First-principles data

Within r2SCAN on HSE06 geometries, Al on Hf's site next to W on Hf's site in HfZrO4 [Pc] (polar orthorhombic phase, Hf and Zr in alternate (001) planes, charge -2, spin 3/2, about C1 symmetry, nucleus: O with 2 Zr at 2.01 to 2.14 Å and 1 W at 2.07 Å, 2.07 Å from the atom with the most spin) (remark: in a test radical the isotropic part was over 25% off the all-electron value) is found to have a ¹⁷O isotropic hyperfine coupling constant of -5.99 MHz and a uniaxial hyperfine constant b of the oxygen-17 nucleus (A∥ = a + 2b) of 1.78 MHz.

A germanium–chlorine defect pair (Ge_Zr–Cl_O) in m-ZrO2 (charge 0, spin 1/2, on the O site with 3 Zr at a mean 2.09 Å, about C1 symmetry, nucleus: O with 1 Ge at 1.86 Å and 3 Zr at 2.15 to 2.29 Å, 1.86 Å from the atom with the most spin) was studied in PBEsol on HSE06 geometries (remark: this charge is never the stable one), where its ¹⁷O isotropic hyperfine coupling constant equals -43.7 MHz, its uniaxial hyperfine constant b of the oxygen-17 nucleus (A∥ = a + 2b) equals -8.22 MHz, its ¹⁷O NQCC equals -3.42 MHz and its N↑ − N↓ in the atom's Voronoi cell equals 0.057 electrons.

Within hybrid DFT (HSE06), a nitrogen–nitrogen defect pair (N_O–N_O) in theta-Al2O3 [#12] (charge +1, spin 1/2, on the O site with 3 Al at a mean 1.79 Å and the O site with 3 Al at a mean 1.79 Å, about C2h symmetry, nucleus: O with 3 Al at 1.75 to 1.89 Å, 2.98 Å from the atom with the most spin, mean of 4 alike) (remark: this charge is never the stable one) is found to have a ¹⁷O isotropic hyperfine coupling constant of -3.85 MHz, a uniaxial hyperfine constant b of the oxygen-17 nucleus (A∥ = a + 2b) of -2.01 MHz, a ¹⁷O NQCC of 4.33 MHz, an asymmetry parameter η of 0.25, a N↑ − N↓ in the atom's Voronoi cell of 0.010 electrons and a s contribution to the site's PAW-sphere spin magnetisation of 0.001 electrons.

An iron–beryllium defect pair (Fe_Ga–Be_Ga) in β-Ga2O3 (charge -1, spin 5/2, on the Ga site with 4 O at a mean 1.84 Å and the Ga site with 6 O at a mean 2.00 Å, about C1 symmetry, nucleus: O with 3 Ga at 1.87 to 2.08 Å and 1 Fe at 2.13 Å, 2.13 Å from the atom with the most spin) was studied in DD-PBE0 on HSE06 geometries, where its ¹⁷O isotropic hyperfine coupling constant equals -9.30 MHz, its uniaxial hyperfine constant b of the oxygen-17 nucleus (A∥ = a + 2b) equals -2.49 MHz, its ¹⁷O NQCC equals -3.00 MHz and its N↑ − N↓ in the atom's Voronoi cell equals 0.066 electrons.

Within hybrid DFT (HSE06), a sulfur–magnesium defect pair (S_O–Mg_Hf) in monoclinic HfO2 [#14] (charge +1, spin 1/2, on the O site with 3 Hf at a mean 2.08 Å, about C1 symmetry, nucleus: O with 3 Hf at 2.07 to 2.13 Å and 1 S at 2.36 Å, 2.36 Å from the atom with the most spin) (remark: this charge is never the stable one) is found to have a ¹⁷O isotropic hyperfine coupling constant of -16.1 MHz, a uniaxial hyperfine constant b of the oxygen-17 nucleus (A∥ = a + 2b) of -9.98 MHz, a ¹⁷O NQCC of -1.30 MHz, an asymmetry parameter η of 0.69, a N↑ − N↓ in the atom's Voronoi cell of 0.059 electrons and a s contribution to the site's PAW-sphere spin magnetisation of 0.002 electrons.

Within hybrid DFT (HSE06), a zirconium–hafnium defect pair (Zr_Si–Hf_Si) in quartz (SiO2) [#154] (charge -1, spin 1/2, about C1 symmetry, nucleus: O with 2 Si at 1.61 to 1.62 Å, 3.58 Å from the atom with the most spin) (remark: a lower, rearranged state exists) is found to have a ¹⁷O isotropic hyperfine coupling constant of -14.1 MHz, a uniaxial hyperfine constant b of the oxygen-17 nucleus (A∥ = a + 2b) of -1.07 MHz, a ¹⁷O NQCC of -5.27 MHz, an asymmetry parameter η of 0.25, a N↑ − N↓ in the atom's Voronoi cell of 0.028 electrons and a s contribution to the site's PAW-sphere spin magnetisation of 0.002 electrons.

An oxygen–iron defect pair (O_N–Fe_Ga) in wurtzite GaN (charge 0, spin 2, about Cs symmetry, nucleus: O with 3 Ga at 1.96 to 1.98 Å and 1 Fe at 2.20 Å, part of the defect, 2.2 Å from the atom with the most spin) was studied in hybrid DFT (HSE06), where its ¹⁷O isotropic hyperfine coupling constant equals -8.65 MHz, its uniaxial hyperfine constant b of the oxygen-17 nucleus (A∥ = a + 2b) equals -1.48 MHz, its ¹⁷O NQCC equals 2.83 MHz, its asymmetry parameter η equals 0.11, its N↑ − N↓ in the atom's Voronoi cell equals 0.042 electrons and its s contribution to the site's PAW-sphere spin magnetisation equals 0.004 electrons.

Al on Ge's site next to Si on Ge's site in rutile GeO2 [P42/mnm] (charge 0, spin 1/2, about Cs symmetry, nucleus: O with 2 Ge at 1.85 to 1.87 Å and 1 Al at 1.91 Å, 2.7 Å from the atom with the most spin, mean of 2 alike) was studied in r2SCAN on HSE06 geometries (remark: in a test radical the isotropic part was over 25% off the all-electron value), where its ¹⁷O isotropic hyperfine coupling constant equals -5.51 MHz and its uniaxial hyperfine constant b of the oxygen-17 nucleus (A∥ = a + 2b) equals -6.55 MHz.